DFT-PBEsol gives Ce2PtRh5B2 (space group I4/mmm) a calculated band gap of 0.0 eV.
DFT-r2SCAN gives the (001) surface plane of MgV5Ru6 (space group Immm) (18.9 Å film) a calculated band gap of 0.0 eV.
DFT-HSE06 predicts that the (0001) surface plane of Na3ScBr6 (space group P-31c) (19.4 Å film) has a calculated band gap of 4.6 eV.
DFT-HSE06 predicts that the (010) surface plane of MgCdO2 (space group Pmmn) (9.0 Å film) has a calculated band gap of 2.8 eV.